When an ordered alloy with Cr on 1 of 8 Ti sites in TiN (space group Fm-3m) (neutral Ti7CrN8 cell of symmetry Fm-3m, in tension along [100], other stresses relaxed) is calculated with r2SCAN (remark: the structure may change to another form before the highest stress; the magnetic moment jumps along the path), the volume change at 22.5% tensile strain is 15.3 % and the volume change at 25% tensile strain is 17.0 %.
We ran PBEsol ΔSCF on r²SCAN+rVV10 geometries on a C atom (in CH3; bonded to 3 H, and to Pt of the surface) of the adsorbed product of the step AlMe2(OiPr) → AlMe(OiPr)* + Me* on clean Pt(111) (coverage 0.94 per nm²) (remark: its lab check passed, but had no case like this; the program warned about the relaxation's electronic state; the product may have lower forms) and found that its C 1s core-level binding energy (CLBE, Fermi-level reference, aligned to one measured peak) is 282.94 eV.
When the aqueous equilibrium [TaO(C6H4O2)(OH)2(H2O)]⁻ + C6H6O2 ⇌ [Ta(C6H4O2)2(OH)2]⁻ + 2 H2O (ligand, in any protonation state: catecholate) is calculated with ωB97M-V/C-PCM//B3LYP-D4 with no outer waters (remark: not checked against measurements, and ωB97M-V/SMD's mean absolute error on binding constants is 9.3 log units), the common logarithm of the reaction equilibrium constant at 25 °C is 9.6.
We ran rev-vdW-DF2 on CHCHCCCHCHCC on Rh(100) (remark: this method missed its lab check) and found that its reaction energy of formation from gaseous CH$_4$ and gaseous H$_2$ is 7.54 eV.